Calculated properties

Task: estimate the r2SCAN+rVV10 result for a freestanding (010)-oriented monoclinic Hf<sub>0.5</sub>Zr<sub>0.5</sub>O<sub>2</sub> (P21/c) thin film with a thickness of 5 cation layers (alternating Hf and Zr planes, bare surfaces) (remark: not checked against measurements; it may have no barrier to the lower form; only metastable).
Answer: average bond length d<sub>avg</sub> of O coordinated to 2 metal atoms at the surface with lower E<sub>vac</sub> 1.97 Å, average net charge from Bader partitioning for oxygen bonded to 2 cations at the surface with the lower vacuum energy level -1.22 e, average bond length d<sub>avg</sub> of O coordinated to 3 metal atoms at the surface with lower E<sub>vac</sub> 2.18 Å and average net charge from Bader partitioning for oxygen bonded to 3 cations at the surface with the lower vacuum energy level -1.37 e

Q: What does r2SCAN+rVV10 give for a nonpolar o-phase (Pbcn) HfO<sub>2</sub> (010) film with 4 layers of metal ions and vacuum on both sides (indexing cell: 4.9 × 5.7 × 5.2 Å, adsorbates: none) (remark: not checked against measurements)?
A: The average bond length of 2-fold coordinated surface O is 2.01 Å, the mean Bader charge q<sub>B</sub> of μ_2-O at the surface is -1.28 e, the average bond length of 3-fold coordinated surface O is 2.07 Å and the mean Bader charge q<sub>B</sub> of μ_3-O at the surface is -1.31 e.

Q: What does r2SCAN+rVV10 give for a free-standing (101) film of 10 cation layers cut from polar orthorhombic (Pca21) ZrO2 (polar axis c, bare, faces named by its polarization as cut) (remark: not checked against measurements; the film left that phase as it relaxed, and what it became depends on the search)?
A: The average M–O_2c bond length on the positive polar face is 2.01 Å, the average Bader charge of 2-fold coordinated O on the positive polar surface is -1.26 e, the average M–O_3c bond length on the positive polar face is 2.12 Å and the average Bader charge of 3-fold coordinated O on the positive polar surface is -1.32 e.